| Formula | Symmetry | Method | Average volume per atom [Å³/atom] |
|---|---|---|---|
| Lu5Pd2Cu | #140 | r²SCAN | 23 |
| Rb3Sr5Ru4MoRe3O32 | #81 | r²SCAN | 16 |
| GeSb4S7 | #12 | vdW-DF-cx | 23 |
| Sc2As | #139 | r²SCAN | 20 |
| LaSb3S6 | P21/m | r2SCAN+D4 | 26 |
| CsMgBi | #63 | r²SCAN | 41 |
| V10Re3Fe3Sb2 | #139 | r²SCAN | 15 |
| Mg2MnO4 | #91 | r²SCAN | 10 |